compound, space group, theory, VB spin splitting [meV], valence-band spin-splitting constant [eV Å], energy separation of the spin-split conduction bands [meV], coefficient α of the linear-in-k spin splitting in the conduction band [eV Å]
rhombohedral SrSi(BO3)2, R-3, r2SCAN+SOC, 0.00, 0.00, 0.00, 0.00
BaBiSe3, C2/m, r2SCAN+SOC, 0.00, 0.00, 0.00, 0.00